free-standing (0001)-cut membrane of corundum-structured Al2O3 (R-3c) comprising 7 cationic layers, (hkl) relative to a 4.8 Å × 4.8 Å × 13.0 Å cell, 2 × 2 in-plane supercell, adsorbate-free, 2 Mg on Al sites with 1 V_O per 78 Å² cell, dopants in the first cation layer by PBEsol on r2SCAN+rVV10 geometries (remark: the same calculation in r2SCAN+rVV10 missed its lab check) → segregation energy from the film center, negative if favorable -0.524 eV per Mg